Computed values

Within r2SCAN+SOC, the (110) surface of Mg3Au4Zn in P4/mmm (9.2 Å film) is found to have a work function Φ of 4.28 eV. The (001) facet of SnAuSb in Pbca (19.7 Å thick) was studied in rMS-RPBEl, where its work function Φ equals 4.56 eV. The (11-20) facet of Ru₅Mo₃ in P-6m2 (5.5 Å thick) was studied in HSE06, where its work function Φ equals 4.44 eV. Within HSE06, the (0001) facet of Ga₄Mn₃ in R-3m (13.0 Å thick) (remark: doubtful) is found to have a work function Φ of 4.97 eV.